Computed values

Crystal  Case  Method  Remark  Result
complex of an O vacancy and 2 substitutional Al (replacing 2 neighboring Hf) close to the amorphous HfO₂/amorphous InGaZnO₄ interface  0.0 Å into the amorphous HfO2 from interface 1  HISS  one site in one model; shallow levels aren't counted; the defect moves or rebonds away from this site; includes a wider rearrangement of the stack  equilibrium charge state for E_F = E_VBM of a-InGaZnO₄ 2 e; stable defect charge for the Fermi level at the bottom of the conduction band of amorphous InGaZnO₄ 0.00 e
V_O + NH complex near the a-Al₂O₃/a-InGaZnO₄ interface  1.5 Å into the amorphous InGaZnO4 from interface 1  HSE06 hybrid DFT  one site in one model; shallow levels aren't counted; the passivant doesn't stay bonded at the defect; includes a wider rearrangement of the stack; a more oxidized form may be more stable  equilibrium charge state for E_F = E_VBM of a-InGaZnO₄ 6 e
defect complex V_O + 2 H near the heterointerface of an amorphous SiO₂ film on amorphous InGaZnO₄  3.1 Å into the amorphous InGaZnO4 from interface 2  r2SCAN meta-GGA  one site in one model; shallow levels aren't counted; the passivant doesn't stay bonded at the defect  equilibrium charge state for E_F = E_VBM of a-InGaZnO₄ 4 e; stable defect charge for the Fermi level at the bottom of the conduction band of amorphous InGaZnO₄ 2 e